[r²SCAN] PdPtCuAu (P4mm): resistivity times mean free path along worst axis = 13.0 ×10⁻¹⁶ Ω m²
[r²SCAN] Y6PS5 (C2/m): resistivity times mean free path along worst axis = 17.4 ×10⁻¹⁶ Ω m²
[r²SCAN] Na₄Pb (I4/m): resistivity times mean free path along worst axis = 68.7 ×10⁻¹⁶ Ω m²
[r²SCAN+U] Ag₂FeO₄ (Fddd): resistivity times mean free path along worst axis = 197 ×10⁻¹⁶ Ω m², spin polarisation of current = -99 %
[r²SCAN] Ca₂PdCu₃Sb₄ (P4̄m2): resistivity times mean free path along worst axis = 27.0 ×10⁻¹⁶ Ω m²
[r²SCAN] MgIrCu (Imma): resistivity times mean free path along worst axis = 17.9 ×10⁻¹⁶ Ω m², spin polarisation of current = 21 %
[r²SCAN+rVV10] La₄Sb₂PSe (P2/m): resistivity times mean free path along worst axis = 33.4 ×10⁻¹⁶ Ω m²
[r²SCAN] Ca₃Ir₄In₇ (C2/m): resistivity times mean free path along worst axis = 32.8 ×10⁻¹⁶ Ω m²
[r²SCAN+rVV10] Rb₃PaNp₂Te₆ (C2/m): resistivity times mean free path along worst axis = 267 ×10⁻¹⁶ Ω m², spin polarisation of current = 100 %
[r²SCAN] Sc₄MgAg₃ (Pmmm): resistivity times mean free path along worst axis = 16.0 ×10⁻¹⁶ Ω m²
[r²SCAN] Zr₂NiAs₂ (P6₃/mmc): resistivity times mean free path along worst axis = 46.3 ×10⁻¹⁶ Ω m²
[r²SCAN] NbRh₅Si (P4/mmm): resistivity times mean free path along worst axis = 11.5 ×10⁻¹⁶ Ω m²
[r²SCAN] La₂MgNi₂ (P4/mbm): resistivity times mean free path along worst axis = 20.6 ×10⁻¹⁶ Ω m²
[r²SCAN] Nb₂N₃ (Pnma): resistivity times mean free path along worst axis = 61.9 ×10⁻¹⁶ Ω m²
[r²SCAN] Ag5Au4Zn2 (P2/m): resistivity times mean free path along worst axis = 17.6 ×10⁻¹⁶ Ω m²
[r²SCAN] CaYCu10 (Pmmm): resistivity times mean free path along worst axis = 16.8 ×10⁻¹⁶ Ω m²
[r²SCAN+rVV10] La₃Sb₂Se (Immm): resistivity times mean free path along worst axis = 30.6 ×10⁻¹⁶ Ω m²
[r²SCAN] V2CrAs4 (C2/m): resistivity times mean free path along worst axis = 28.7 ×10⁻¹⁶ Ω m², spin polarisation of current = -22 %
[r²SCAN] EuAg₅In (Pnma): resistivity times mean free path along worst axis = 30.7 ×10⁻¹⁶ Ω m²
[r²SCAN] Sr₃CuGe₃ (C2/m): resistivity times mean free path along worst axis = 159 ×10⁻¹⁶ Ω m²
[r²SCAN] Hf₂Zn₃Ga (Pmm2): resistivity times mean free path along worst axis = 20.9 ×10⁻¹⁶ Ω m²
[r²SCAN] BaPd2In4 (Pnma): resistivity times mean free path along worst axis = 40.0 ×10⁻¹⁶ Ω m²
[r²SCAN] Ca₄ZnGa₃ (Pmm2): resistivity times mean free path along worst axis = 71.0 ×10⁻¹⁶ Ω m²
[r²SCAN] Sr2Au4Ga3Ge (P-4m2): resistivity times mean free path along worst axis = 59.8 ×10⁻¹⁶ Ω m²